[r2SCAN+rVV10] ScAl₃(111) (Pm-3m) on CaGe₂O₅(100) (P-1) (remark: this method failed a lab check: work of separation): work of separation = 1.70 J m⁻²
[r2SCAN+rVV10] BaMoO₄(101) (I4₁/a) on InTaO₄(010) (P2/c): work of separation = 0.75 J m⁻², d_min (film–substrate) = 2.21 Å, interface dipole potential step ΔV = -1.99 eV
[r2SCAN+rVV10] interface between Mo(110) and TaN-terminated Ta₂N(11−21): work of separation = 4.62 J m⁻², work of adhesion (lesser of the work of separation and twice the metal surface energy) = 4.62 J m⁻², Young's contact angle = 68 deg, interfacial spacing d = 2.31 Å
[r2SCAN+rVV10] YSi₂(10-10) (P6/mmm) on CuAu₃(100) (Pm-3m): work of separation = 3.42 J m⁻², d_min (film–substrate) = 2.41 Å, CPD = -0.46 eV
[r2SCAN+rVV10] NiAl(110) (Pm-3m) on CsCuO(100) (Cmcm) (remark: this method failed a lab check: work of separation): work of separation = 0.96 J m⁻²
[r2SCAN+rVV10] La₂O₃(0001) (P-3m1) on MgV₂O₆(001) (C2/m): work of separation = 1.41 J m⁻², d_min (film–substrate) = 1.78 Å, interface dipole potential step ΔV = -1.26 eV
[r2SCAN+rVV10] V₂C(010) (Pbcn) on Si₂N₂O(010) (Cmc2₁) (remark: this method failed a lab check: work of separation): work of separation = 3.83 J m⁻²
[r2SCAN+rVV10] RuAl(111) (Pm-3m) on SnS₂(0001) (P-3m1) (remark: this method failed a lab check: work of separation): work of separation = 2.27 J m⁻²
[r2SCAN+rVV10] CoSi(100) (P2₁3) on NbO(100) (Pm-3m): work of separation = 4.33 J m⁻², d_min (film–substrate) = 2.41 Å, CPD = 1.25 eV
[r2SCAN+rVV10] Sb₂Te₂Se(0001) (R-3m) on BaMg₂P₂(0001) (P-3m1): work of separation = 0.49 J m⁻², d_min (film–substrate) = 2.95 Å, interface dipole potential step ΔV = 0.55 eV
[r2SCAN+rVV10] Ba₂TiO₄(001) (P2₁/c) on FeSi₂(110) (Cmce): work of separation = 1.34 J m⁻², d_min (film–substrate) = 1.76 Å, interface dipole potential step ΔV = -3.13 eV
[r2SCAN+rVV10] LuMg(100) (Pm-3m) on Ni₃Sn₄(001) (C2/m): work of separation = 2.73 J m⁻², d_min (film–substrate) = 2.44 Å, CPD = -1.22 eV